{"compound": "LaSm3", "space_group": "P6_3/mmc", "method": "DFT (r2SCAN)", "modulus of rigidity (G) [GPa]": 18, "modulus of elasticity in tension [GPa]": 45}
{"compound": "Zr4CN", "space_group": "Imma", "method": "DFT (PBEsol)", "theoretical density [g/cm^3]": 6.61, "decomposition energy (negative if stable) [meV per atom]": 37, "D(EF) [per eV per atom]": 0.65}
{"compound": "Zn8TeSe7", "space_group": "F-43m", "method": "r2SCAN+rVV10", "cell volume per atom [Å³/atom]": 23}
{"compound": "CaSnF6", "space_group": "R-3", "method": "DFT (r2SCAN)", "theoretical density [g/cm^3]": 3.31, "decomposition energy (negative if stable) [meV per atom]": -90, "energy of cohesion [eV per atom]": 4.65}